a-InGaZnO (In:Ga:Zn = 3:1:2), O atom (bonded to 3 In and 1 Ga; to 2 In and 1 Ga without the defect; 2.49 Å from the defect) at interstitial H (charge -1; as H on metal; nearest metals Zn at 1.7 Å, In at 1.9 Å, Ga at 2.4 Å, Zn at 3.2 Å and In at 3.3 Å) by r2SCAN meta-GGA (remark: not checked against measurements; a learned potential made the glass; usually not the lowest form at this charge; without the cell's charged background, about 0.2 eV higher per unit of positive charge; with the core hole its sign may differ) => O 1s XPS binding energy shift (initial-state approximation) referenced to the mean of all O sites in the defect-free film 0.38 eV, initial-state chemical shift of the O 1s XPS binding energy from the same atom's defect-free value -0.08 eV
bare Ir(111), C atom (bonded to 2 H and 2 C; C-C 1.52 Å) of intact adsorbed BuSH, coverage 0.98 per nm² by PBEsol ΔSCF on r2SCAN+rVV10 geometries (remark: not checked against measurements) => core-level C 1s binding-energy shift (relative to C bonded to 2 H and 2 C in gaseous BuSH, 1.52 and 1.53 Å from its heavy neighbours, after adding the adsorbate-free surface's work function) -0.76 eV
Si0.5Ge0.5(100)-(2×1):H (one H per dimer atom), etch step (*Si)Ge(OH)3 + H2O(g) → *SiH + Ge(OH)4(g) (H2O breaking the last Ge-Si back bond; once the site has reacted with 2 H2O), reacting Ge initially has nearest neighbors O at 1.78, 1.79 and 1.80 Å and Si at 2.39 Å and loses its bond to the one at 2.39 Å, 1.22 nm² cell by RPBE//r2SCAN+rVV10 (remark: not checked against measurements; one random arrangement of the alloy) => binding energy of the reactant to the surface (negative if bound) -0.16 eV
inward diffusion of F at the Al/Sc-terminated Al3Sc(111) surface, the most weakly bound atom of an adsorbed layer of 10.3 F atoms/nm² (9 per cell), with the others left on the surface, from its most stable site on the surface to that up to 2.15 Å deep by rev-vdW-DF2 (remark: not checked against measurements; metastable, as a structure with a displaced host atom lies lower; the highest saddle was missed, so the barrier is only a lower bound; the saddle leads to a state with another adatom moved) => ν0(300 °C) 6.9e+12 s⁻¹
the gas-phase dissociative electron attachment e⁻ + Ta(NH2)3 → Ta(NH2)2 + NH2⁻ by CCSD(T)//ωB97X-D3(BJ) (remark: not checked against measurements) => thermodynamic threshold (T = 0 K) 3.57 eV
ε-H2Hf [I4/mmm], r2SCAN-relaxed structure by HSE06 hybrid DFT => vF (Fermi-surface average) 7.27 ×10⁵ m/s
splitting of CHOH* into CH* and OH* on the Mo5Si3(110) surface with silicon as the outermost layer by rev-vdW-DF2 (remark: not checked against measurements) => ΔE of reaction with adsorbates at infinite separation -1.46 eV
initially clean TiN(100) after adsorption of 22.4 O atoms per nm², reaction O(g) → O(surface), periodic surface cell, 0.71 nm² in area by r2SCAN+rVV10 (remark: not checked against measurements; a rebuilt layer, which a real surface needn't reach; the slab may be too thin) => mean reaction energy between zero coverage and this coverage -5.85 eV